At the r2SCAN+rVV10 level, bare Au(100) following bromine adsorption, 3.0 × 10¹⁴ cm⁻² Br added (1.34 nm² supercell) (remark: from a provisional projection) shows a mean ICOHP of the intact Au–Au back bonds before modification, for surface Au bonded to 1 Br of the added atoms of -0.71 eV and a bond-averaged ICOHP for intact back bonds from surface Au with 1 added Br to neighboring Au, after modification of -0.63 eV.